First-principles data

When Cu2SiO3(SeO3) (#2) is calculated with r²SCAN+rVV10, the volumetric mass density is 4.24 g cm⁻³, the decomposition energy ΔEd (compound minus competing phases) is 40 meV per atom and the crystal binding energy relative to isolated atoms is 4.74 eV/atom.